| compound | case | functional | remark | heat of formation [eV/atom] |
|---|---|---|---|---|
| GeSb2Se2Te2 | 2D sheet | DFT-PBE | doubtful: it includes the strain energy of another functional's geometry | -0.16 |